Calculated properties

We ran r2SCAN+rVV10 on a substrate-free Hf0.5Zr0.5O2 film 8 cation layers thick, cut parallel to the (011) plane of the monoclinic P21/c crystal (Hf and Zr in alternate planes, with 1 × (O added as a peroxide) on each face per 38 Å² cell) (remark: not checked against measurements) and found that its surface stress f along the 5.11 Å cell axis (f > 0 for tension) is -1.18 N/m, its surface stress component perpendicular to the 5.11 Å axis (positive in tension) is 2.15 N/m and its surface shear stress magnitude along the 5.11 Å cell vector is 0.69 N/m.